Crystal	Symmetry	Functional	Remark	E_f [eV/atom]
GaNi2Pd	P4/mmm, no. 123	DFT (PBEsol)	-	-0.33
IrLiS2	P6_3/mmc, no. 194	PET-OMAD-S (machine-learned potential)	-	-0.71
PbSiCSn	R3m, no. 160	AM05	-	0.64
Ti2HfO6	Cm, no. 8	DFT (LDA)	doubtful: it includes the strain energy of another functional's geometry	-3.51
Te4Sb3AsSe2	Cm, no. 8	optPBE-vdW	-	-0.15
InCsC2S6	R-3, no. 148	DFT (LDA)	doubtful: it includes the strain energy of another functional's geometry	-0.22
PbCu2GeCl6	R-3, no. 148	DFT (PBEsol)	-	-0.76
Ga2IClBr4	P1, no. 1	r2SCAN+rVV10	doubtful: it includes the strain energy of another functional's geometry	-1.06